{"compound": "W", "space_group": "Im-3m", "system": "in shear on (110) along [1-10], other stresses relaxed", "method": "r2SCAN", "shortest interatomic distance d(W–W) at the highest stress for pairs that were neighbours before straining [angstrom]": 2.73, "longest W–W bond length at peak stress (bonds as defined in the unstrained crystal) [angstrom]": 3.45}